{"compound": "SrRh2B2N", "space_group": "I4/mmm", "method": "DFT (PBEsol)", "c33 [GPa]": 339.6, "c44 [GPa]": 76.15, "Drude plasma energy ħω_p averaged over directions [eV]": 4.688, "basal-plane Drude plasma energy ħω_p [eV]": 5.476, "intraband plasma frequency ωp (E ∥ c) [eV]": 2.442, "mean ρ0 × λ over crystal directions [10⁻¹⁶ Ω m²]": 15.18}
{"compound": "Ge5Si", "space_group": "I-4m2", "method": "r2SCAN meta-GGA", "remark": "without LO-TO splitting", "highest-frequency Γ mode without LO–TO splitting [cm^-1]": 400}
{"compound": "TaRhNi4", "space_group": "F-43m", "system": "biaxial ε∥ = -0.75%, (001) plane", "method": "HSE06 hybrid DFT", "calculated bandgap energy [eV]": 0.00}
{"compound": "Na3AgCl3Br", "space_group": "Pm-3m", "method": "r2SCAN meta-GGA", "remark": "doubtful", "reciprocal of the direction-averaged inverse hole effective mass [mₑ]": 0.823}
{"compound": "Zn2SnPbSb4", "space_group": "I-4", "method": "DFT (PBEsol)", "electronic DOS in a window of about ±0.2 eV centered on the Fermi energy [states/eV per atom]": 0.091}
{"compound": "GeTeSe", "space_group": "P3m1", "method": "DFT-LDA", "atomic volume [Å³/atom]": 23.4}
{"compound": "CaMgPd6", "space_group": "P4/mmm", "method": "PET-MAD-S 1.6 (machine-learned potential)", "ΔHf [eV atom⁻¹]": -0.49}
{"compound": "HfFeIrIn", "space_group": "F-43m", "method": "HSE06 hybrid DFT", "remark": "doubtful", "calculated bandgap energy [eV]": 0.84}
{"compound": "YNiAl", "space_group": "P-62m", "method": "r2SCAN meta-GGA", "electronic DOS in a window of about ±0.2 eV centered on the Fermi energy [states/eV per atom]": 0.762}
{"compound": "BaSrO2", "space_group": "P4/mmm", "method": "optB88-vdW", "calculated bandgap energy [eV]": 2.27}
{"compound": "B2 YIn", "space_group": "Pm-3m", "method": "mBEEF", "electronic DOS in a window of about ±0.2 eV centered on the Fermi energy [states/eV per atom]": 0.525, "avg. Fermi velocity vF [10⁵ m/s]": 4.788, "Drude plasma energy ħω_p averaged over directions [eV]": 3.906, "mean ρ0 × λ over crystal directions [10⁻¹⁶ Ω m²]": 20.36}
{"compound": "Ca2HgPb", "space_group": "Fm-3m", "method": "r2SCAN meta-GGA", "remark": "without LO-TO splitting", "highest-frequency Γ mode without LO–TO splitting [cm^-1]": 164}